DFT results

With harmonic transition-state theory on r2SCAN+rVV10//rev-vdW-DF2, we obtain for the dissociation of adsorbed SiH<sub>3</sub>SiH<sub>2</sub> into adsorbed SiH<sub>3</sub> and SiH<sub>2</sub> on the Si-terminated Mo<sub>3</sub>Si(110) surface precovered with 14.8 silicon atoms per nm² (simulation cell of 1.35 nm² in the surface plane) (remark: the same calculation in rev-vdW-DF2 missed its lab check on clean surfaces' barriers; the surface itself rearranges; an adsorbed state may be short-lived; the layer has a lower arrangement that the search missed) a 300 °C reverse rate constant per site at unit coverages, log10(k/s⁻¹) of 0.4.

Calculations on a Mg–vacancy defect pair (MgIn–VIn) in bixbyite In<sub>2</sub>O<sub>3</sub> [No. 206] (at In sites with 6 O neighbors (average 2.18 Å) and 6 O neighbors (average 2.19 Å), spin moment 3 μB in the +1 charge state and 2 μB in the 0 charge state) with HSE06 (remark: the same atoms are lower as another defect; the carrier changes its orbital on the way; the host also self-traps holes; from an extrapolated curve; such barriers missed their lab check, and real ones can be far lower) yield a classical activation energy for hole capture at charge 0, from the CC diagram of 0.00 eV.

Calculations on a W–H defect pair (W<sub>Hf</sub>–H<sub>i</sub>) in m-HfO<sub>2</sub> (charge +1, spin 1, about C1 symmetry, nucleus: O with 1 W at 2.12 Å and 3 Hf at 2.15 to 2.27 Å, 2.12 Å from the atom with the most spin) with DD-PBE0 on HSE06 geometries yield a ¹⁷O isotropic hyperfine coupling constant of -0.56 MHz, a ¹⁷O anisotropic hfi parameter (A∥ − a)/2 of -2.78 MHz, an electric quadrupole interaction constant eQV_zz/h of O-17 of -1.84 MHz and a net spin within the atom's Voronoi cell of 0.060 electrons.

Calculations on an ordered monolayer of the phosphonic acid C11H23O3P (R-PO(OH)2 → RPO3H* + ½ H2, R = undec-10-enyl) on pristine (111) facet of Pt (surface density 5 molecules per nm², 1 in each cell) with r2SCAN+rVV10 on rev-vdW-DF2 geometries (remark: not checked against measurements) yield a WF of the uncoated surface of 5.84 eV.

With r2SCAN, we obtain for Si-site Ti at an a-type TED in C1 Si1 [No. 186] (4H, Burgers vector b = 1/3⟨11-20⟩, dislocation line ∥ [0001], (1-100) glide plane, most stable core found, one defect every 10.1 Å along the dislocation) (remark: not checked against measurements) a core-site defect level (0/-1) above bulk E<sub>v</sub> of 1.29 eV.

With LAK on r2SCAN geometries, we obtain for an O atom (bonded to 3 In and 1 Zn; 4.00 Å from the defect) at an O vacancy (charge +2; the missing O was bonded to 3 In; nearest metals In at 2.1 Å, In at 2.1 Å, In at 2.7 Å, Zn at 3.0 Å and In at 3.8 Å) in amorphous In-Zn-O with In:Zn = 5:1 (remark: such values missed their lab check; a learned potential made the glass; the sign means little, as η is near 1) a NQCC C_Q for ¹⁷O of 0.85 MHz.

With HSE06, we obtain for a N–N defect pair (NO–NO) in Ga1 In1 O4 Zn1 [No. 10] (Ga and Zn ordered in rows, charge +2, spin 1, on the O site with 2 Ga and 2 Zn at a mean 1.99 Å and the O site with 3 In and 1 Zn at a mean 2.12 Å, about C1 symmetry, nucleus: O with 2 Ga at 1.85 to 2.13 Å and 2 Zn at 2.03 to 2.04 Å, 4.04 Å from the atom with the most spin) (remark: the ground state is unsure) a principal component of A(¹⁷O) with the smallest absolute value of -2.34 MHz, a ¹⁷O principal hyperfine coupling constant (middle by magnitude) of -2.90 MHz, a principal component of A(¹⁷O) with the largest absolute value of -5.33 MHz and a core-polarization contribution to the ¹⁷O isotropic hyperfine coupling constant of 0.75 MHz.

With ωB97X-D3(BJ), we obtain for the transition state of the gas-phase protolysis IrCl3 + (CH3)2NNH2 → Ir(CH3N(CH3)NH)Cl2 + HCl (triplet path) an Ir-Cl distance (breaking bond) of 2.76 angstrom, a MBO of the breaking Ir–Cl bond of 0.29, a H-N distance (breaking bond) of 1.45 angstrom, a MBO of the breaking H–N bond of 0.23, an Ir···N separation in the nascent bond of 2.05 angstrom and a Mayer's bond order for the nascent iridium-nitrogen bond of 1.21.